Calculated properties

r2SCAN+rVV10 with HSE06 band edges run on β-Mo₂N(001) on a hexagonal BN(0001) substrate (remark: this method failed a lab check: a barrier's change between two metals on one substrate) finished: barrier height ΦBn = 1.63 eV, barrier height ΦBp = 3.89 eV
r2SCAN+rVV10 with HSE06 band edges run on cubic RbBr(110)/orthorhombic Ca₂SnO₄(101) heterointerface finished: VBO (RbBr relative to Ca₂SnO₄) = -0.203 eV, CBO (RbBr relative to Ca₂SnO₄) = 0.683 eV
r2SCAN+rVV10 run on cubic FeCo(110)/cubic NaCl(100) stack finished: minimum atom–atom distance between film and substrate = 2.83 Å, interface dipole (ID) = 1.51 eV
r2SCAN+rVV10 run on F-43m CdS(110) on Pnma ScAlO3(001), fit 2 finished: work of separation W_sep = 0.792 J m-2, minimum atom–atom distance between film and substrate = 2.20 Å, interface dipole (ID) = 0.240 eV
r2SCAN+rVV10 run on Fm-3m TiN(100) on R-3m RbErO2(0001) (remark: this method failed a lab check: work of separation) finished: work of separation W_sep = 0.267 J m-2
r2SCAN+rVV10 with HSE06 band edges run on hexagonal Ti(101̄0) on a rock-salt SrPo(100) substrate (remark: this method failed a lab check: a barrier's change between two metals on one substrate) finished: barrier height ΦBn = 0.465 eV, barrier height ΦBp = 1.03 eV
r2SCAN+rVV10 with HSE06 band edges run on rock-salt LiF(100)/cubic PbS(100) heterointerface finished: VBO (LiF relative to PbS) = -5.20 eV, CBO (LiF relative to PbS) = 6.20 eV
r2SCAN+rVV10 run on fcc Al(110)/trigonal Li₂ZrF₆(101̄0) stack finished: minimum atom–atom distance between film and substrate = 2.72 Å, interface dipole (ID) = 0.608 eV
DFT-r2SCAN run on Mg1 N3 Ta4 in P1̄ finished: G = 104 GPa, modulus of elasticity = 274 GPa
HSE06 + SOC run on InₓGa₁₋ₓAs (x = 0.625)/InP heterostructure, strained to InP (001) finished: CBO (InP relative to In₀.₆₂₅Ga₀.₃₇₅As) = 0.377 eV, VBO (In₀.₆₂₅Ga₀.₃₇₅As relative to InP) = 0.472 eV, theoretical band gap Eg of In₀.₆₂₅Ga₀.₃₇₅As = 0.536 eV, theoretical band gap Eg of InP = 1.38 eV
r2SCAN+rVV10 with HSE06 band edges run on cubic InSb(110)/cubic BAs(110) heterointerface finished: VBO (InSb relative to BAs) = 0.0783 eV, CBO (InSb relative to BAs) = -1.59 eV
r2SCAN+rVV10 with HSE06 band edges run on bcc W(110) on a cubic BP(110) substrate (remark: this method failed a lab check: a barrier's change between two metals on one substrate) finished: barrier height ΦBn = 0.853 eV, barrier height ΦBp = 1.10 eV